DFT results

Within r²SCAN+rVV10, AgTaSe2 (P63/mmc) is found to have a net magnetic moment of 0.00 μB/atom.

CaCuSbAs (P4/nmm) was studied in PBEsol, where its formation energy equals -0.56 eV/atom.

Within r²SCAN+rVV10, Ba2InTaO6 (Fm-3m) is found to have a formation energy of -3.05 eV/atom.

Within r2SCAN, TlMgTa2O6 (R3) is found to have a net magnetic moment of 0.10 μB/atom.

Within r2SCAN, LiPt2Be (Fm-3m) is found to have a phonon-limited resistivity at 300 K along the best direction in r2SCAN of 2.69 μΩ cm, a ratio of the highest to the lowest resistivity by direction in r2SCAN of 1, a phonon-limited resistivity at 77 K by Ziman's formula of 0.39 μΩ cm, a rise of the phonon-limited resistivity with temperature at 300 K in r2SCAN of 0.397 % per K, a Drude lifetime of the electrons at 300 K in r2SCAN of 30.0 fs and a plasma energy in r2SCAN of 7.79 eV.

RaNiO2 (Cmcm) (temperature: 300) was studied in Boltzmann equation in PET-MAD (on a structure that the potential relaxed and DFT didn't), where its free path beyond which half of the heat is carried at 300 K by the Boltzmann equation in a learned potential equals 6.7 nm.

La3Ni2Ge2P (R-3m) was studied in r2SCAN (remark: the magnetic order is undecided), where its largest atomic moment equals 0.17 μB, its magnetisation equals 0.03 T, its size of the spin polarisation at Fermi level equals 45 % and its lead of parallel spins over the best other order equals 2 meV per magnetic atom.

Ba2NbO4 (I4/mmm) was studied in r²SCAN+rVV10, where its least plasma energy over polarisations equals 0.51 eV, its share of sunlight that a flat surface absorbs equals 69 %, its plasmonic quality −ε1/ε2 at 633 nm equals 0.00, its reflectance at 633 nm equals 5 % and its transmittance of daylight through a film 10 nm thick equals 96 %.